BaAuInGe2 in I-4m2; DFT (PBEsol); electronic DOS in a window of about ±0.2 eV centered on the Fermi energy: 0.253 states/eV per atom; unscreened plasma energy averaged over polarisation directions: 3.472 eV; intraband plasma energy for polarisation parallel to the basal plane: 3.615 eV; c-axis Drude plasma frequency: 3.167 eV; direction-averaged ρλ: 33.27 10⁻¹⁶ Ω m²; ρλ figure of merit for basal-plane transport: 30.76 10⁻¹⁶ Ω m²
Pt6CuSb in Fm-3m; SG4; electronic DOS in a window of about ±0.2 eV centered on the Fermi energy: 0.725 states/eV per atom; G_H: 67.91 GPa; Young's modulus (Voigt–Reuss–Hill average): 186.6 GPa; elastic constant C11: 312.2 GPa; elastic constant C12: 212.7 GPa; elastic constant C44: 83.63 GPa
SrZn2In in F-43m; DFT (r2SCAN); electronic DOS in a window of about ±0.2 eV centered on the Fermi energy: 0.331 states/eV per atom; unscreened plasma energy averaged over polarisation directions: 6.385 eV; direction-averaged ρλ: 13.10 10⁻¹⁶ Ω m²
SrYSi in I4/mmm, on the lattice of SrYGa; r2SCAN+SOC; electronic DOS in a window of about ±0.2 eV centered on the Fermi energy: 0.781 states/eV per atom
Sn3Ge2C in I-4m2; DFT (r2SCAN); electronic DOS in a window of about ±0.2 eV centered on the Fermi energy: 0.102 states/eV per atom
HfNb2Mo in P4/mmm; DFT (r2SCAN); electronic DOS in a window of about ±0.2 eV centered on the Fermi energy: 1.169 states/eV per atom; average Fermi velocity: 4.277 10⁵ m/s
TiFe5 in F-43m, at 5 GPa; DFT (PBEsol); electronic DOS in a window of about ±0.2 eV centered on the Fermi energy: 1.128 states/eV per atom; spin polarization ratio near the Fermi energy: -28.62 %; maximum site-projected spin moment: 2.782 Bohr magnetons
Nb5Mo in P4/mmm; vdW-DF2; electronic DOS in a window of about ±0.2 eV centered on the Fermi energy: 1.324 states/eV per atom
ZrTiPt2Cu2In2 in P-4m2; hybrid DFT (HSE06); electronic DOS in a window of about ±0.2 eV centered on the Fermi energy: 0.240 states/eV per atom; G_H: 39.62 GPa; Young's modulus (Voigt–Reuss–Hill average): 109.6 GPa; elastic constant C11: 248.2 GPa; elastic constant C12: 73.13 GPa; elastic constant C13: 145.0 GPa
Ca2IrO3 in Immm; DFT (r2SCAN); electronic DOS in a window of about ±0.2 eV centered on the Fermi energy: 0.361 states/eV per atom
Sn3Ge5 in Amm2; mBEEF; electronic DOS in a window of about ±0.2 eV centered on the Fermi energy: 0.050 states/eV per atom
ZrCoAl5 in P4/mmm; DFT (r2SCAN); electronic DOS in a window of about ±0.2 eV centered on the Fermi energy: 0.299 states/eV per atom
Pt2CoIn in P4/mmm, on the lattice of Pt2AuIn; MS1; electronic DOS in a window of about ±0.2 eV centered on the Fermi energy: 0.446 states/eV per atom; average Fermi velocity: 4.049 10⁵ m/s; spin polarization ratio near the Fermi energy: -42.23 %; maximum site-projected spin moment: 1.949 Bohr magnetons
rhodium monoboride in Immm; r2SCAN+SOC; electronic DOS in a window of about ±0.2 eV centered on the Fermi energy: 0.400 states/eV per atom; average Fermi velocity: 3.825 10⁵ m/s
V3Pb in Pm-3n, on the lattice of V3Pt; mBEEF; electronic DOS in a window of about ±0.2 eV centered on the Fermi energy: 1.163 states/eV per atom
ZrAuCu4 in F-43m, +1.6% biaxial strain in the (111) plane; r2SCAN+SOC; electronic DOS in a window of about ±0.2 eV centered on the Fermi energy: 0.535 states/eV per atom; elastic strain energy: 6.303 meV/atom; mean in-plane stress σ_∥ (positive = tensile): 4.414 GPa